crystal, case, functional, remark, result
α-cristobalite SiO2(101) with a single-silanol surface concentration of 4.9 × 10¹⁴ cm⁻², "reaction O-SiH2Me* + O → O-SiH2(CH2)* + OH (hydrogen abstraction by a radical; following O-H* + SiH3Me → O-SiH2Me* + H2; the grafted Si is bonded to one O of the surface), 1.63 nm² supercell", r2SCAN+rVV10, -, "change in the cell's outward dipole (after the step, with any gaseous product gone, from the surface before the step) -0.03 e Å"
amorphous HfO2 surface at a coverage of 6.7 OH per nm², "N atom (bonded to 2 C and Al) of intact adsorbed Al(NMe2)3, θ = 0.84 nm⁻²", PBEsol ΔSCF on r2SCAN+rVV10 geometries, "not checked against measurements; one small patch, and a learned potential made the glass; at best metastable, as a reacted form is lower", core-level N 1s binding-energy shift (relative to N bonded to 2 C and Al in gaseous Al(NMe2)3) -1.04 eV